4H-carborundum in P63mc, boron–chlorine defect pair (BC–ClC), 4H polytype, charge 0, on the C site with 4 Si at 1.88 to 1.90 Å and the C site with 4 Si at 1.89 Å, atom: B with 4 Si at 1.85 to 1.93 Å, part of the defect by r²SCAN ΔSCF (remark: such values missed their lab check, which had only other elements) -> B 1s core-level binding energy shift relative to substitutional B on the Si site in charge state -1 -3.13 eV, B 1s initial-state CLS vs. B_Si (q = -1) -2.92 eV, final-state component of the B 1s CLS (vs. B_Si with q = -1) -0.21 eV
bare copper (100) substrate, band of the C-H stretch of CH3 bonded to N (2 modes per cell) at the reacting site after the step SiMe3(NMe2) → SiMe3* + NMe2*, cell area 1.0 nm² by rev-vdW-DF2 (remark: not checked against measurements; the product may have lower forms) -> infrared band strength per cell for out-of-plane polarisation 26 km/mol
hafnium(III) nitride in Fm-3m, iron-for-hafnium substitution (FeHf), chemical-potential range limited by precipitation of the pure elements or by vacancies forming spontaneously, without other compounds as competing phases by optB86b-vdW on r²SCAN geometries (remark: not checked against measurements) -> defect formation energy of dissolved Fe, Hf-rich chemical potentials, bulk Fe reference 2.94 eV, defect formation energy of dissolved Fe, N-rich chemical potentials, bulk Fe reference 1.28 eV
hydroxylated rutile SnO2(110), with 4.7 terminal OH and 4.7 bridging OH per nm², ordered monolayer of the silanetriol C8H20O3Si (O-H* + R-Si(OH)3 → O-Si(OH)2R* + H2O, R = octyl) by r²SCAN+rVV10 on rev-vdW-DF2 geometries (remark: this kind of calculation missed its lab check; sensitive to the slab's thickness; the silanes aren't cross-linked) -> most favorable packing density by energy per molecule (3.11 or 4.66) 3.11 molecules/nm²
rhodium aluminide in Pm-3m, under [111] uniaxial tensile stress by DFT (r2SCAN) -> transverse strain ε⊥ orthogonal to [1-10] and the load under an applied tensile strain of 1% -0.3 %, transverse strain ε⊥ orthogonal to [1-10] and the load under an applied tensile strain of 2.5% -0.6 %, transverse strain ε⊥ orthogonal to [1-10] and the load under an applied tensile strain of 5% -1.3 %, transverse strain ε⊥ orthogonal to [1-10] and the load under an applied tensile strain of 7.5% -1.9 %, transverse strain ε⊥ orthogonal to [1-10] and the load under an applied tensile strain of 10% -2.5 %, transverse strain ε⊥ orthogonal to [1-10] and the load under an applied tensile strain of 12.5% -3.1 %
two-atom system of uncharged Hf and Hg in free space, lowest electronic state found, interaction energy divided by the bare nuclear Coulomb repulsion by scalar-relativistic r²SCAN (remark: not checked against measurements) -> screening function of the repulsive pair potential at 1 Å 0.00378
silicon vacancy near the interface between SiO2 and Si(001) in model 3, Si region, 3.4 Å from interface no. 1, 4 Si in the site's first coordination shell, εF at the Si valence band top, atoms exchanged with elemental Si by HISS (remark: one site in one model; a nearby site is lower; a lower state of another sort isn't counted; includes a wider rearrangement of the stack; not checked against measurements) -> E_f (q = 0) 3.96 eV
aluminium nitride, boron–scandium defect pair (BAl–ScAl), ground-state configuration in each charge state by DD-r²SCAN (remark: not checked against measurements) -> algebraically smallest eigenvalue of Pij, the elastic dipole tensor, in the -1 charge state with EF at the valence-band edge (positive if the crystal expands) -12.2 eV, P2 (principal elastic dipole components ordered P1 ≤ P2 ≤ P3, positive = expansive), q = -1, EF = E_VBM 2.6 eV, maximum principal elastic dipole, charge -1, EF − E_VBM = 0 (positive for expansion) 7.1 eV